Calculations on Al2BP2As in P3m1, no. 156 (-0.5% (10-10) biaxial strain) with HSE yield a calculated smallest direct gap of 2.066 eV.

Calculations on SO2 in Pmc21 with HSE06+D3 yield a density of 2.483 g/cm³, a mean distance to the nearest neighbour of 1.499 Å, a lattice constant a of 4.746 Å, a lattice constant b of 4.579 Å, a lattice constant c of 7.886 Å and a mean distance from the S site to its 3 nearest neighbours of 1.572 Å. Experiment gives SO2 (phase not stated) a density of 1.928 g/cm³ (82 K).

Calculations on TiMoCAs in P-6m2 with HSE yield a volume of 12.9 Å³ per atom.

With LDA, we obtain for Cs2KIrO6 in Fm-3m a calculated smallest direct gap of 0.581 eV.

With LDA, we obtain for Ti2HfNbC4 in P4mm a formation energy of -0.87 eV per atom.

With r²SCAN, we obtain for CuAu-ordered Ga0.5Al0.5As a calculated band gap of 1.46 eV.

Calculations on CuAg2SbTe4 in Cmmm, no. 65 with HSE12 yield a volume of 25.0 Å³ per atom.

With GGA-PBEsol, we obtain for MgHg4Te5 in R3m a bulk modulus of 41 GPa.

With LDA, we obtain for Pb2BiNbO6 in C2/m, no. 12 a hole mass (harmonic mean over directions) of 0.493 m_e.

With r²SCAN, we obtain for calcium metagermanate in Pm-3m, no. 221 (at the lattice parameters of CaSiO3) a lowest optical phonon at the zone centre (negative if imaginary) of 226.8 cm⁻¹, a mean electronic relative permittivity of 3.706, a long-wavelength refractive index (mean over directions) of 1.925 and a birefringence (extraordinary less ordinary index) of 0.000.

Calculations on AgCuSb in P4/nmm with r²SCAN yield a lattice constant a of 4.203 Å, a lattice constant c of 6.381 Å, a density of 8.638 g/cm³, a mean distance to the nearest neighbour of 2.742 Å and a mean distance from Cu to its 12 nearest neighbours of 2.819 Å.

With GGA-PBEsol, we obtain for SnSiGe5C in Cm a bulk modulus of 78 GPa.

With GGA-PBEsol, we obtain for VPd2Au in P4/mmm, no. 123 (remark: without LO-TO splitting) a highest zone-center phonon of 277 cm⁻¹.

Calculations on Ni2AuZn3 in P4/mmm, no. 123 (at the lattice parameters of Ni2AuCu3) with HISS (remark: doubtful) yield a density of states within about 0.2 eV of the Fermi level of 0.256 states/eV per atom.

With HSE, we obtain for TiGaB in P-6m2 (-0.5% biaxial strain in the (0001) plane) a volume of 12.0 Å³ per atom.

With EAM (force field), we obtain for MoCu2 in Fd-3m, no. 227 a volume of 13.5 Å³ per atom.

Calculations on bct elemental silicon in I4/mmm, no. 139 (uniaxial [001] strain of +1.5%) with LDA yield an energy relative to the unstrained cell of 2.414 meV/atom and a uniaxial stress, positive in tension of 2.448 GPa.

With TASK, we obtain for Cs2ThBr2I4 in C2/m (remark: doubtful) a hole mass (harmonic mean over directions) of 2.348 m_e.

Calculations on Y2Sc2AlN5 in R3m (-2% uniaxial strain along [1-100]) with PET-OMAD-S+D3(BJ) (machine-learned potential) (remark: without LO-TO splitting) yield a highest zone-center phonon of 674 cm⁻¹.

Calculations on MgY2Al in Fm-3m, no. 225 with AM05 yield a calculated band gap of 0.00 eV.

With revTPSS, we obtain for BaFe2C2 in I4/mmm, no. 139 (-1.5% (001) biaxial strain) a density of states within about 0.2 eV of the Fermi level of 0.806 states/eV per atom.

Calculations on ordered In0.75Ga0.25Se in R3m, no. 160 (uniaxial [11-20] strain of -0.8%) with r²SCAN+D3(BJ) yield a mean transverse strain of 0.211 %.

With PET-OMat-S (machine-learned potential), we obtain for ZrRuCoAl in F-43m, no. 216 a lowest optical phonon at the zone centre (negative if imaginary) of 210.2 cm⁻¹.

With r²SCAN, we obtain for Ca2Zn2Al in Immm, no. 71 a formation energy of -0.33 eV per atom.